DFT results

RaBe2AsP [Cmcm] / GGA-PBEsol / K0 66 GPa